First-principles data

Compound & Space group & Case & Theory & Remark & Result \\
\hline
Hf3NbAl2C2 & P3m1 & - & PET-MAD-S 1.6 (machine-learned potential) & - & lowest optical phonon at the zone centre (negative if imaginary) 61.53 cm⁻¹ \\
CsKLi2ZrTe4 & P2 & - & HSE06 & - & bulk modulus 12 GPa \\
Fe7Pt & Im-3m & - & WC & - & magnetic moment 2.34 μB/atom \\
Nb6Cr & C2/m & uniaxial ε_[100] = +1%, ε_⊥ = 0 & SevenNet-l3i5 (machine-learned potential) & - & lowest optical phonon at the zone centre (negative if imaginary) 83.92 cm⁻¹ \\
Al2CS & P-4m2 & - & LDA & - & electron effective mass 0.27 m_e \\
La2Tl2SSe3 & P3m1 & - & HSE06+BSE & - & refractive index at 589 nm with excitons 3.016 \\
Si5Ge3 & P1 & - & PBEsol & - & density of states within about 0.2 eV of the Fermi level 0.174 states/eV per atom \\
Cu5Sn & R32 & - & optB88-vdW & doubtful: it includes the strain energy of another functional's geometry & formation energy 0.06 eV/atom \\